Computed values

r2SCAN+rVV10 gives a (010)-oriented orthorhombic K3AuSn4 surface in Pmmn a surface energy of 0.33 J m-2.
r2SCAN+rVV10 gives a (331)-oriented cubic In7GeIrO8 surface in F-43m a surface energy of 0.98 J m-2.
DFT-r2SCAN gives the (100) surface of MgIn2S4 in Fd-3m (remark: may be polar) a surface energy of 0.71 J m-2.
DFT-r2SCAN predicts that the (10-11) surface of alpha-MnAs in P63/mmc has a surface energy of 0.94 J m-2.
DFT-r2SCAN predicts that the (103) surface of MgCdZn2Te4 in I-4 has a surface energy of 0.46 J m-2.
r2SCAN+rVV10 gives a (010)-oriented gamma-Cu3SbS3 surface (remark: perhaps lowered by a distortion) a surface energy of 0.54 J m-2.
DFT-r2SCAN gives a (11-21)-oriented hexagonal NbMnGe surface in P-62m a surface energy of 1.82 J m-2.
DFT-r2SCAN gives a (10-10)-oriented hexagonal Ti3Al surface in P6_3/mmc a surface energy of 2.21 J m-2.
DFT-r2SCAN gives a (100)-oriented monoclinic Y4Mg3Ir2 surface in P2/m a surface energy of 0.83 J m-2.
DFT-r2SCAN gives a (010)-oriented monoclinic Ag2GeS3 surface in Cc a surface energy of 0.44 J m-2.
r2SCAN+rVV10 predicts that a (201)-oriented monoclinic ordered ZnSnAs1.5P0.5 surface in C2 has a surface energy of 0.92 J m-2.
DFT-r2SCAN predicts that a (111)-oriented monoclinic Cu2CdSiTeS3 surface in Cm has a surface energy of 0.41 J m-2.
DFT-r2SCAN gives a (11-20)-oriented rhombohedral Mn6Co6Ga3Ge surface in R3m a surface energy of 1.92 J m-2.
DFT-r2SCAN gives a (110)-oriented tetragonal In2TeS4 surface in I4/m a surface energy of 0.25 J m-2.
DFT-r2SCAN predicts that a (011)-oriented orthorhombic Sc6MgIr5 surface in Immm has a surface energy of 1.60 J m-2.
DFT-r2SCAN predicts that a (110)-oriented tetragonal Ta5Mn3 surface in P-4m2 has a surface energy of 2.52 J m-2.
r2SCAN+rVV10 gives a (211)-oriented cubic Zr3Cu2O surface in P4_132 a surface energy of 1.91 J m-2.
DFT-r2SCAN predicts that a (111)-oriented zinc-blende Ge0.5Si0.5 surface (remark: may be polar) has a surface energy of 1.59 J m-2.
DFT-r2SCAN gives a (100)-oriented tetragonal Ca2CoIn8 surface in P4/mmm a surface energy of 0.72 J m-2.
r2SCAN+rVV10 predicts that a (11-20)-oriented hexagonal ordered GaTe0.25Se0.75 surface in P6_3mc has a surface energy of 0.74 J m-2.
DFT-r2SCAN predicts that a (10-17)-oriented dolomite-type CaSn(BO3)2 surface has a surface energy of 1.05 J m-2.
DFT-r2SCAN predicts that a (100)-oriented tetragonal Zr6MnZn5 surface in P4/mmm has a surface energy of 1.86 J m-2.
DFT-r2SCAN predicts that the (011) surface of Zr4TlC2 in Cmcm has a surface energy of 1.82 J m-2.
DFT-r2SCAN gives a (111)-oriented monoclinic Fe4Ge3As surface in Pm a surface energy of 1.26 J m-2.